cubic Ti4V4Fe14NiBeSi8 in #216; DFT (r2SCAN); B0: 191 GPa
beta1-Ni3Si; r2SCAN, at 300 K with vibrations; r2SCAN volume at 300 K including vibrational effects: 10.52 Å3/atom
monoclinic Nb5C4N in #12; phonons alone in r2SCAN, at 300 K; electronic mean free path ℓ at T = 300 K calculated with r²SCAN: 2.4 nm
orthorhombic PdBe2 in #62; DFT (r2SCAN); clean-limit London penetration depth (r2SCAN, with any spin-orbit correction): 40 nm; coherence length ξ of the defect-free superconductor from r2SCAN, with any correction for spin-orbit interaction: 2067 nm; λ × mean-squared phonon energy from r2SCAN (SOC correction included, if any): 557 meV²; ω_log: 27.5 meV
rhombohedral CaSn(CO3)2 in #148; hybrid DFT (HSE06); net magnetic moment μ: 0.00 Bohr magnetons per atom
FeSi-type OsSi in #198; DFT (r2SCAN); mean linear thermal expansion coefficient at 300 K within the full quasi-harmonic approximation (r2SCAN): 4.4 ×10⁻⁶ K⁻¹; fraction of the positive contribution to thermal expansion canceled by modes with negative Grüneisen parameters at 300 K (r2SCAN): 0.00 %
hexagonal Ti2AlC2 in #187; DFT (r2SCAN); net magnetic moment μ: 0.00 Bohr magnetons per atom
trigonal HgTe5 in #154; r2SCAN+rVV10; V/N: 33.2 Å3/atom
tetragonal HgSnAs2 in #122; r2SCAN+rVV10; theoretical density: 6.93 g/cm³; decomposition energy (negative if stable): 18 meV/atom; cohesive energy Ec: 2.62 eV atom⁻¹; N(EF): 0.01 per eV per atom
(010) monoclinic LiBe2BO4 surface in #7; DFT (r2SCAN); γ_surf: 1.09 J/m^2
tetragonal ZrOS, gap: G0W0, wavelength: 193, thickness: 500; an independent-particle absorption spectrum (r2SCAN, shifted to G0W0's gap); theoretical optical absorption edge minus bandgap: 0.77 eV; real part of the complex refractive index at 193 nm: 2.73; optical anisotropy Δn (193 nm): 0.287
tetragonal HfRhCu2 in #139; DFT (r2SCAN); formation energy per atom: -0.48 eV atom⁻¹
hexagonal SiC in #184; DFT (r2SCAN); maximum electromechanical coupling coefficient k_t²: 0.4 %; maximum longitudinal piezoelectric coefficient d33: 1.0 pC/N; maximum longitudinal piezoelectric constant e33: 0.41 C/m²; largest thin-film transverse piezoelectric coefficient e31,f: 0.23 C/m²; largest g33 over all crystal orientations: 11.9 mV m/N; highest thin-film figure of merit for energy harvesting (e31,f²/ε): 0.6 GPa
La2Co2O5 in Pnma, temperature: 300; r2SCAN+U; 4-phonon to total scattering rate ratio τ_4ph⁻¹/τ_tot⁻¹ for heat-carrying modes (phonon BTE, r2SCAN+U, 300 K): 8.4 %; r2SCAN+U BTE phonon MFP at 50% thermal conductivity accumulation at 300 K: 12.1 nm
cubic CuTe3 in #229; r2SCAN+rVV10, from the Fermi surface; average plasma frequency: 6.81 eV
orthorhombic K4Ga3AlO8 in #29, temperature: 300; Boltzmann equation in PET-MAD, on a structure that the potential relaxed and DFT didn't; isotropic average of the lattice thermal conductivity κl at 300 K from MLP-based BTE calculations: 1.27 W/(m·K); κL,avg (300 K, isotopically pure, BTE, MLIP): 1.27 W/(m·K); MLIP-BTE average phonon linewidth normalized by frequency at 300 K: 5.22 %; Γ_4ph/Γ_total of heat-carrying modes (300 K, BTE, ML potential): 15.6 %; mean free path above which phonons carry half of the heat at 300 K (Boltzmann transport, machine-learned potential): 8.5 nm
hexagonal PbCu3Ti2O7 in #193; DFT (r2SCAN); shear modulus of elasticity: 50 GPa; modulus of elasticity: 134 GPa
Cs2BaCdBiAs in Pmc21; r2SCAN+rVV10; V/N: 37.4 Å3/atom
hexagonal GeS in #186; HSEsol (remark: without LO-TO splitting); maximum zone-center phonon frequency (no LO-TO splitting): 405 cm^-1
(102) triclinic Ca2V2O7 surface in #2; DFT (r2SCAN); γ_surf: 0.62 J/m^2
CsKPdC2 in P3m1; DFT (r2SCAN); net magnetic moment μ: 0.00 Bohr magnetons per atom
rhombohedral LaThSbS in #160; r2SCAN, with independent particles; film k at 193 nm: 1.86; film refractive index at 193 nm: 2.09
trigonal AgCd7Ga27Al5N32 in #156; DFT (r2SCAN); theoretical density: 6.30 g/cm³; decomposition energy (negative if stable): 25 meV/atom; cohesive energy Ec: 4.28 eV atom⁻¹; N(EF): 0.03 per eV per atom
cubic ZnS in #216, temperature: 300; Boltzmann equation in PET-MAD, on a structure that the potential relaxed and DFT didn't; isotropic average of the lattice thermal conductivity κl at 300 K from MLP-based BTE calculations: 44.97 W/(m·K); κL along the highest-κL direction (BTE, MLIP, 300 K): 44.97 W/(m·K); κL along the lowest-κ direction at 300 K (MLIP, BTE): 44.97 W/(m·K); ratio of maximum to minimum directional lattice thermal conductivity at 300 K from the Boltzmann transport equation with a machine learning interatomic potential: 1.00; κL,avg (300 K, isotopically pure, BTE, MLIP): 51.68 W/(m·K); MLIP-BTE average phonon linewidth normalized by frequency at 300 K: 1.83 % [experiment: thermal conductivity = 27 W/(m K) (cubic, single crystal, undoped)]
tetragonal Cs2MgTiSi2 in #115; DFT (r2SCAN); shear modulus of elasticity: 15 GPa; modulus of elasticity: 35 GPa
pyrite-type PdF2; Meep, on r2SCAN with the gap of HSE06; wire-grid polarizer extinction ratio at 193 nm: 1.8 dB; wire-grid polarizer transmittance at 193 nm: 85 %
monoclinic Cu2CdSiSe3S in #8; HISS; band gap calculated with HISS: 2.15 eV; offset of the lowest direct gap above the band gap calculated with HISS: 0.00 eV
tetragonal SrCuPF in #129; r2SCAN+rVV10; theoretical density: 5.07 g/cm³; decomposition energy (negative if stable): 1 meV/atom; cohesive energy Ec: 4.66 eV atom⁻¹; N(EF): 0.16 per eV per atom
monoclinic HgCdP4 in #5; r2SCAN+rVV10; formation energy per atom: -0.07 eV atom⁻¹
trigonal GeSi2 in #164; r2SCAN+rVV10; B0: 90 GPa
(10-14) rhombohedral Sc2PS surface in #166; DFT (PBEsol); γ_surf: 0.78 J/m^2
MnFeS2 in P-3m1; DFT (r2SCAN) (remark: the magnetic order is undecided); net magnetic moment μ: 0.25 Bohr magnetons per atom